Within r2SCAN (VASP, free layers: 2, k points: 18, layers: 4), O-covered Re(0001) under a strain of +0.5% is found to have an O adatom adsorption energy (1/4 ML) of -3.75 eV and a Φ(1/4 ML) − Φ(clean) of 0.05 eV.
Within BEEF-vdW (VASP, free layers: 2, k points: 12, layers: 4), O-covered Ni(111) under a strain of +1.5% is found to have an O adatom adsorption energy (1/4 ML) of -2.24 eV and a Φ(1/4 ML) − Φ(clean) of 0.87 eV.
O-covered Co(0001) under a strain of -2% was studied in the mean of r2SCAN and BEEF-vdW, where its O adatom adsorption energy (1/4 ML) equals -2.49 eV, its differential O chemisorption energy (1/4 → 1/2 ML) equals -1.52 eV and its energy change ΔE for reversing the order of the top two layers beneath an oxygen adlayer equals 0.00 eV/atom.
O-covered Pd(111) under a strain of +4% was studied in r2SCAN (VASP, four layers), where its O adatom adsorption energy (1/4 ML) equals -1.73 eV, its differential O chemisorption energy (1/4 → 1/2 ML) equals -1.08 eV and its O–surface stretching frequency at 1/4 ML equals 415 cm^-1.
O_ads on Ni(111) covered with one monolayer of Co (strain = +1%) was studied in RPA (VASP, k points: 16), where its O adatom adsorption energy (1/4 ML) equals -2.56 eV.
Within r2SCAN (VASP, free layers: 2, k points: 12, layers: 4), oxygen on a monolayer of Pt on Pd(111) at +4% strain is found to have an O adatom adsorption energy (1/4 ML) of -1.66 eV, a differential O chemisorption energy (1/4 → 1/2 ML) of -1.05 eV and an adsorption energy of oxygen on increasing the coverage from 1/2 to 1 ML of 0.03 eV.
Within the mean of r2SCAN and BEEF-vdW, oxygen on Rh_ML/Pd(111) is found to have an O adatom adsorption energy (1/4 ML) of -2.57 eV, a Φ(1/4 ML) − Φ(clean) of 0.40 eV and an energy change ΔE for reversing the order of the top two layers beneath an oxygen adlayer of 0.28 eV/atom.
atomic oxygen on the Tc monolayer supported on Rh/Re(0001) was studied in r2SCAN (our DFT code), where its O adatom adsorption energy (1/4 ML) equals -3.75 eV and its Φ(1/4 ML) − Φ(clean) equals -0.18 eV.